{"formula": "MoB4", "sg": "P63/mmc, #194", "xc": "r2SCAN", "E_form [eV/atom]": -0.26}
{"formula": "zinc-blende InP", "sg": "F-43m", "xc": "HSE06", "density of states effective mass of holes calculated with the HSE06 hybrid functional [m₀]": 0.88, "HSE06 hole complexity factor": 2.1, "minimum effective mass of holes over all directions at the HSE06 level [m₀]": 0.54, "mh* in the heaviest direction (HSE06) [m₀]": 0.54, "smallest HSE06 direct gap between the top two valence bands near the band edge [eV]": 0.00, "assured HSE06 complexity factor for holes": 2.1}
{"formula": "LiNbCoGa", "sg": "F-43m, #216", "xc": "r2SCAN", "shear modulus [GPa]": 97, "Young's modulus [GPa]": 243}
{"formula": "HfTa2N", "sg": "Immm", "case": "(103) surface", "xc": "r²SCAN+rVV10", "E_vac − EF [eV]": 3.88}
{"formula": "PbZrO3", "sg": "R-3, #148", "xc": "r²SCANh", "computed smallest direct band-gap energy Eg,dir [eV]": 4.77, "computed Eg (with SOC) [eV]": 3.74, "crystallographic density Dx [g/cm3]": 6.51, "E_hull (compound itself excluded from the hull) [meV atom⁻¹]": 72, "observed": "PbZrO3 (Pbam): density = 8.3 g/cm³"}
{"formula": "Pd4CdSi3", "sg": "Pmn21, #31", "xc": "r2SCAN", "crystallographic density Dx [g/cm3]": 8.28, "E_hull (compound itself excluded from the hull) [meV atom⁻¹]": 92, "cohesive energy Ec [eV/atom]": 4.36, "density of states at the Fermi energy [per eV per atom]": 0.23}
{"formula": "Hf2MoC2N", "sg": "P63/mmc, #194", "xc": "r2SCAN", "E_form [eV/atom]": -1.01}
{"formula": "RaBa2SrCe3ThAs8", "sg": "C2/m, #12", "xc": "r²SCAN+rVV10", "crystallographic density Dx [g/cm3]": 6.22, "E_hull (compound itself excluded from the hull) [meV atom⁻¹]": 39, "cohesive energy Ec [eV/atom]": 4.72}
{"formula": "Li2Ti4O9", "sg": "P21/m, #11", "xc": "Meep, on r²SCAN with the gap of HSE06", "metalens zone efficiency at 365 nm [%]": 73}
{"formula": "La2ScGaO6", "sg": "P21/c, #14", "xc": "HSE06", "computed smallest direct band-gap energy Eg,dir [eV]": 6.15, "computed Eg (with SOC) [eV]": 6.15, "crystallographic density Dx [g/cm3]": 6.48, "E_hull (compound itself excluded from the hull) [meV atom⁻¹]": 30}
{"formula": "Sr3Ca3HfSn5O18", "sg": "P21/m, #11", "xc": "HSE06", "volume [Å^3/atom]": 12.7}
{"formula": "Ti2Nb2Te", "sg": "P4/nmm, #129", "xc": "r²SCAN+rVV10", "crystallographic density Dx [g/cm3]": 6.88, "cohesive energy Ec [eV/atom]": 5.45, "density of states at the Fermi energy [per eV per atom]": 0.873}